DFT results

Q: What does ωB97X-D3(BJ) give for gaseous Al(OH)⁺ (doublet, cation of: hydroxoaluminium)?
A: The distance between Al and O is 1.600 angstrom.

Task: estimate the ωB97X-D3(BJ) result for the transition state of the gas-phase ligand exchange Pt(acac)2 + AlH3 → PtH(acac) + AlH2(acac) (singlet path; acac: acetylacetonate).
Answer: r_Al–O (forming bond) 1.89 angstrom and Mayer bond order between the bond-forming Al and O atoms 0.53

Task: estimate the ωB97X-D3(BJ) result for the product complex of the gas-phase reaction Al(CH3CH(CH3)O)(CH3)2 + HOSiH2OSiH2OH → Al(OSiH2OSiH2OH)(CH3)2 + CH3CH(CH3)OH (singlet; path: proton relay through the neighboring OH; second reactant: a molecular model of a pair of neighbouring silanols; surface modeled: silica).
Answer: Al–O distance (bond formed in the reaction) 1.75 angstrom, aluminum-oxygen bond order from Mayer analysis for the bond that the reaction forms 0.95, bond distance d_H–O of the shorter bond created by the reaction 0.97 angstrom, H-O Mayer index, shorter of the reaction's new bonds 0.91, H-O distance, longer of the reaction's new bonds 0.99 angstrom and H–O bond order (Mayer) for the longer of the bonds formed in the reaction 0.87

Q: What does B3LYP-D4/C-PCM give for the aqueous Al–O cleavage intermediate of Al(OH)$_{2}$(H$_{2}$O)-OAl(OH)$_{2}$(H$_{2}$O) (cluster model for Al$_{2}$O$_{3}$) with H$_{3}$PO$_{4}$ as the attacking reagent (3 further explicit waters, etchant at 1 mol/L, a path on which the metal first binds the new group; at this point: with the bond whole and a new group other than water on the metal)?
A: The internuclear distance of the scissile Al–O bond to the leaving group is 1.905 angstrom.

Task: estimate the ωB97X-D3(BJ) result for the reactant complex of the gas-phase reaction Al(CH3CH(CH3)O)(CH3)2 + Si(CH3)(OSiH3)3 → Al(CH3)3 + Si(OSiH3)3(OCH(CH3)2) (singlet; second reactant: a molecular model of a methyl; surface modeled: a low-k organosilicate).
Answer: aluminum–oxygen distance for the bond that the reaction cleaves 1.82 angstrom, Al-O Mayer bond order (bond broken by the reaction) 0.66, silicon–carbon distance for the bond that the reaction cleaves 1.86 angstrom, Si-C Mayer bond order (bond broken by the reaction) 1.20, Al–C distance (bond formed in the reaction) 3.91 angstrom and aluminum-carbon bond order from Mayer analysis for the bond that the reaction forms 0.00

Q: What does B3LYP-D4/C-PCM give for the intermediate in the aqueous cleavage of the Al-O bond of Al(OH)2(H2O)-OSi(OH)3 (a cluster model of a silicate of Al) by HBr (3 further explicit waters, etchant at 1 mol/L, its parts already together, a path on which the metal first binds the new group; at this point: with the bond whole and a new group other than water on the metal)?
A: The internuclear distance of the scissile Al–O bond to the leaving group is 1.968 angstrom, the interatomic distance between Al and Br in the new bond is 2.588 angstrom and the ∠(new bond, bond to LG) is 173 °.

Q: What does B3LYP-D4/C-PCM give for the first activated complex formed when an aqueous HF$_{2}$⁻ ion breaks the aluminum–oxygen bond of the Al$_{2}$O$_{3}$ model compound Al(OH)F(H$_{2}$O)-OAl(OH)$_{2}$(H$_{2}$O) (3 further explicit waters, etchant at 1 mol/L, a path on which the metal first binds the new group; at this point: Al-F forms and H transfer)?
A: The internuclear distance of the scissile Al–O bond to the leaving group is 1.875 angstrom, the magnitude of the imaginary vibrational frequency is 68 cm⁻¹, the length of the partially formed Al-F bond is 2.650 angstrom and the forming bond–leaving group bond angle is 76 °.

Task: estimate the ωB97X-D3(BJ) result for the gas-phase reaction Al(CH3CH(CH3)O)(CH3)2 + Si(OH)(OSiH3)3 → Al(CH3CH(CH3)O)(CH3)(OH) + Si(CH3)(OSiH3)3 (second reactant: a molecular model of a lone silanol; surface modeled: silica).
Answer: Al-O bond length in the first product (bond formed by the reaction) 1.71 angstrom, BO_Mayer(Al–O) of the new bond in product 1 1.19, q_Al (Hirshfeld, product 1) 0.64 e, Si-C distance (new bond, second product) 1.84 angstrom, Mayer bond order between the newly bonded Si and C atoms in the second product 1.22 and Hirshfeld atomic charge of silicon at the reaction centre in the second product 0.57 e

Q: What does ωB97X-D3(BJ) give for the transition state of the gas-phase ligand exchange Ir(hfac)(CO)2 + AlH3 → IrH(CO)2 + AlH2(hfac) (singlet path, step 1 of 2; hfac: hexafluoroacetylacetonate)?
A: The Al–O distance (bond formed in the reaction) is 2.51 angstrom and the aluminum-oxygen bond order from Mayer analysis for the bond that the reaction forms is 0.11.

Task: estimate the ωB97X-D3(BJ) result for gaseous Al(O2CH)3 (name: tris(formato)aluminium).
Answer: centre-to-ligand Al–O distance 1.931 angstrom, smallest O–Al–O bond angle 68 ° and maximum O–Al–O valence angle 161 °

Q: What does B3LYP-D4/C-PCM give for the first intermediate in the aqueous cleavage of the Al-O bond of [Al(OH)3-OSi(OH)3]⁻ (a cluster model of a silicate of Al) by HF with H3O⁺ (3 further explicit waters, etchant at 1 mol/L, its parts already together, a path on which the metal first binds the new group; at this point: with the bond whole and a new group other than water on the metal)?
A: The internuclear distance of the scissile Al–O bond to the leaving group is 1.729 angstrom, the interatomic distance between Al and F in the new bond is 1.699 angstrom and the ∠(new bond, bond to LG) is 112 °.

Q: What does ωB97X-D3(BJ) give for the gas-phase reaction Al(CH3CH(CH3)O)(CH3)2 + B(OH)(OSiH3)2 → Al(OB(OSiH3)2)(CH3CH(CH3)O)(CH3) + CH4 (second reactant: a molecular model of boron's hydroxyl; surface modeled: silica) (remark: the new group bends back onto the metal, which a surface may not allow)?
A: The Al-O bond length in the first product (bond formed by the reaction) is 1.81 angstrom, the BO_Mayer(Al–O) of the new bond in product 1 is 0.84 and the q_Al (Hirshfeld, product 1) is 0.58 e.

Q: What does B3LYP-D4/C-PCM give for the transition state in the aqueous cleavage of the Al-O bond of [Al(OH)3-OSi(OH)3]⁻ (a cluster model of a silicate of Al) by water (3 further explicit waters, in pure water, hydrolysis; at this point: Al-O breaks and 2 H transfers)?
A: The internuclear distance of the scissile Al–O bond to the leaving group is 2.024 angstrom and the magnitude of the imaginary vibrational frequency is 1225 cm⁻¹.

Q: What does ωB97X-D3(BJ) give for an intermediate of the gas-phase ligand exchange Hf(CH3O)4 + AlH3 → HfH(CH3O)3 + AlH2(CH3O) (singlet, with both the old and the new bonds)?
A: The Al–O distance (bond formed in the reaction) is 1.84 angstrom and the aluminum-oxygen bond order from Mayer analysis for the bond that the reaction forms is 0.62.

Task: estimate the ωB97X-D3(BJ) result for gaseous Al(dmae) (name: (2-dimethylaminoethoxo)aluminium).
Answer: distance between Al and O 1.758 angstrom, distance between Al and N 2.286 angstrom and θ(N–Al–O) 81 °

Task: estimate the ωB97X-D3(BJ) result for the product complex of the gas-phase ligand exchange Rh(acac)3 + AlH3 → RhH(acac)2 + AlH2(acac) (singlet; acac: acetylacetonate).
Answer: Al–O distance (bond formed in the reaction) 1.83 angstrom and aluminum-oxygen bond order from Mayer analysis for the bond that the reaction forms 1.41